First-principles data

Compound & Symmetry & Theory & Mass density [g/cm³] & ΔE vs. competing phases [meV atom⁻¹] & Energy of cohesion [eV atom⁻¹] \\
\hline
LiAu$_{4}$F$_{5}$ & I4 & r²SCAN+rVV10 & 11.48 & 270 & 3.17 \\